## YTiO3 (Cc)
r2SCAN+U results
G-modulus: 73 GPa
Young modulus: 188 GPa

## orthorhombic Zr-Co compound Zr3Co (Cmcm)
PBEsol results
G-modulus: 37 GPa
Young modulus: 99 GPa

## monoclinic Fe7O7(OH)5 (Cm)
r2SCAN+U+rVV10 results
G-modulus: 32 GPa
Young modulus: 85 GPa

## calcite-type chromium(III) borate
r2SCAN+U results
G-modulus: 125 GPa
Young modulus: 314 GPa

## tetragonal manganese palladium hydride (MnPd4H) (P4/mmm)
r2SCAN results
G-modulus: 57 GPa
Young modulus: 153 GPa

## monoclinic magnesium iron vanadium oxide (MgFeV4O12) (P2/m)
r2SCAN+U results
G-modulus: 40 GPa
Young modulus: 97 GPa

## trigonal tantalum rhenium carbide (TaRe2C2) (P-3m1)
r2SCAN results
G-modulus: 177 GPa
Young modulus: 457 GPa

## orthorhombic lithium iron fluoride (Li2FeF4) (Pmmm)
r2SCAN+U results
G-modulus: 15 GPa
Young modulus: 42 GPa

## NiCu3 (Pm-3m)
r2SCAN results
G-modulus: 58 GPa
Young modulus: 158 GPa

## rhombohedral Ti3MnFe4Co4AlSi3 (R3m)
r2SCAN results
G-modulus: 138 GPa
Young modulus: 344 GPa

## orthorhombic W-Pt compound WPt (Pmma)
r2SCAN results
G-modulus: 159 GPa
Young modulus: 410 GPa

## trigonal Zr-Nb-Fe compound ZrNb3Fe8 (P3m1)
PBEsol results
G-modulus: 98 GPa
Young modulus: 252 GPa